* dried amorphous SiO2, with strained, exposed Si and 1.4 free OH per nm², O atom (in C3H5O2; bonded to C, and to Si of the surface) of reacted EtCOOH (split into C3H5O2 (on Si) and H (on O)), coverage 0.69 per nm²: r2SCAN+rVV10 (remark: one small patch, and a learned potential made the glass; the surface is metastable, as it has a lower form; other products may be lower) d(O–C) 1.36 Å, r(O_ads–Si_surf) 1.66 Å, height relative to the topmost heavy atom of the surface before adsorption 0.5 Å
* bare Mo(110) surface, O atom (bonded to C, and to Mo of the surface) of intact adsorbed benzaldehyde, adsorbed at a surface density of 0.89 × 10¹⁴ per cm²: r2SCAN+rVV10 d(O–C) 1.36 Å, r(O_ads–Mo_surf) 1.98 Å, height relative to the topmost heavy atom of the surface before adsorption 2.1 Å
* 4H-SiC [P63mc], Mg on Si's site next to interstitial O, 4H polytype, charge 0, Cs symmetry: HSE06 at r2SCAN's lattice oxygen–carbon bond distance in the defect center 1.296 Å
* bare α-Al2O3(0001), O atom (bonded to C, and to Al of the surface) of intact adsorbed HCOOH, coverage 0.73 per nm²: r2SCAN+rVV10 (remark: at best metastable, as a reacted form is lower) d(O–C) 1.23 Å, r(O_ads–Al_surf) 1.90 Å, height relative to the topmost heavy atom of the surface before adsorption 2.2 Å
* beta-Si3N4, O–C defect pair (O_i–C_N), q = 0, point group Cs: r2SCAN meta-GGA oxygen–carbon bond distance in the defect center 1.378 Å, net spin magnetic moment 1 μB
* hydroxylated m-HfO2(-111) with terminal and bridging OH coverages of 2.3 and 2.3 nm⁻², O atom (bonded to C and Hf; accepting an H bond from O) of intact adsorbed Hf(OMe)4, adsorbed at a surface density of 0.76 × 10¹⁴ per cm²: r2SCAN+rVV10 (remark: a bond of the surface opens) d(O–C) 1.42 Å, d(O–Hf) 2.04 Å, length of the hydrogen bond accepted from oxygen, measured between H and the acceptor 1.68 Å, height relative to the topmost heavy atom of the surface before adsorption 1.1 Å
* bare TiN (100) substrate, O atom (bonded to C, and to Ti of the surface) of intact adsorbed acetic acid, adsorbed at a surface density of 0.86 × 10¹⁴ per cm²: r2SCAN+rVV10 d(O–C) 1.24 Å, r(O_ads–Ti_surf) 2.18 Å, height relative to the topmost heavy atom of the surface before adsorption 2.1 Å
* bare Ru(0001), O atom (in C9H10O3Ru; bonded to C) of reacted tricarbonyl(2,3-dimethylbutadiene)ruthenium (split into C8H10O2Ru (on Ru) and CO (on Ru)), coverage 0.99 per nm²: r2SCAN+rVV10 (remark: other products may be lower) d(O–C) 1.15 Å, height relative to the topmost heavy atom of the surface before adsorption 4.4 Å